Calculated properties

Calculations on the initial uptake of Si3H8 with no inhibitor on bare Si0.5Ge0.5(100), with buckled dimers (p(2×2)) versus amorphous SiO2 with 4.1 OH per nm² (precursor at 10 Pa) with transition-state theory on optB88-vdW//r2SCAN+rVV10 (no better than guessing on published processes) (remark: r2SCAN+rVV10 missed its lab check on sticking probabilities; first steps on ideal surfaces, not a film's selectivity; one patch of a glass that a learned potential made; the limits are for a further step that takes 1 s or no time; the slab has a lower form; this approach missed its lab check on selectivity) yield a lower bound on log10 of the ratio of the uptake rate on bare SiGe to that on SiO2 at 500 °C of 5.8, a lower bound on log10 of the ratio of the uptake rate on bare SiGe to that on SiO2 at 600 °C of 3.8, an upper bound on the base-10 logarithm of the ratio of the uptake rate on adsorbate-free SiGe to that on SiO2 at 500 °C of 7.0 and an upper bound on the base-10 logarithm of the ratio of the uptake rate on adsorbate-free SiGe to that on SiO2 at 600 °C of 6.2.